## CoNi3Cu2 in P3m1
HISS results
remark: doubtful: the cells may be in different spin or electronic states, so their differences needn't come from the stated change
largest local magnetic moment (spin contribution): 1.863 μB

## EuPtGe3 in I4mm
PBEsol results
largest local magnetic moment (spin contribution): 6.758 μB

## AlVNb2O8 in Cm
WC results
largest local magnetic moment (spin contribution): 1.657 μB

## RbVBr$_{3}$ (rubidium vanadium bromide), thin (10$\bar{1}$0)-oriented layer, roughly 13 angstroms thick
PBEsol results
largest local magnetic moment (spin contribution): 2.591 μB

## (101) tetragonal intermetallic Zr$_{3}$Fe$_{2}$Au surface in P4/mmm, thickness t = 5.9 Å
r2SCAN results
remark: doubtful
largest local magnetic moment (spin contribution): 1.952 μB

## orthorhombic RbBeF$_{3}$ (rubidium beryllium fluoride) in P2$_{1}$2$_{1}$2$_{1}$, neutral H in an interstitial position ($\mathrm{H_{i}}$), cell size N$_{atoms}$ = 40
OFR2 results
remark: doubtful: differences from other cells or methods may come from unequal k-meshes, smearings or other settings
largest local magnetic moment (spin contribution): 0.376 μB

## orthorhombic FeTi$_{2}$O$_{5}$ (iron titanium oxide) in Cmcm
r²SCAN+rVV10 results
largest local magnetic moment (spin contribution): 3.547 μB

## MgCr3Fe2O8 in R3m, neutral Fe vacancy (4-fold site), 28-atom cell
PBEsol results
largest local magnetic moment (spin contribution): 3.567 μB

## monoclinic Cr$_{2}$NbSeS$_{5}$ in Cm
HSE06 results
largest local magnetic moment (spin contribution): 2.987 μB

## orthorhombic YVO$_{3}$ (yttrium vanadium oxide) in Pnma, (100) surface, thickness t = 11.2 Å
r2SCAN results
largest local magnetic moment (spin contribution): 1.618 μB

## AgFeO$_{2}$ (silver iron oxide), thin (001)-oriented layer, ca. 10 Å thick, in the ordered crystal's own setting, outermost Ag sites occupied by Na
HSE06 results
remark: doubtful: the run may have ended in a false, metastable or unconverged electronic or spin state
largest local magnetic moment (spin contribution): 2.572 μB

## Sc6IrCo5 in C2/m
PBEsol results
remark: doubtful
largest local magnetic moment (spin contribution): 0.183 μB

## monoclinic MgMn$_{2}$Cl$_{6}$ (magnesium manganese chloride) in C2/m, neutral Cl-site vacancy ($\mathrm{V_{Cl}}$) (next to 2 Mg and 1 Mn), cell size N$_{atoms}$ = 36
r²SCANh results
remark: not the ground state
largest local magnetic moment (spin contribution): 4.599 μB

## (11$\bar{2}$0) trigonal CoLaPoO$_{6}$ surface in P312, thickness t = 5.2 Å
PBEsol results
largest local magnetic moment (spin contribution): 1.145 μB

## Mg3BN3 in P4/mmm, Fe substituting for B, 1 in 8
HSE12 results
remark: doubtful: differences from other cells or methods may come from unequal k-meshes, smearings or other settings
largest local magnetic moment (spin contribution): 2.693 μB

## orthorhombic NpI$_{3}$ (neptunium iodide) in Cmcm, two-dimensional structure, 2 monolayers
rVV10 results
largest local magnetic moment (spin contribution): 3.846 μB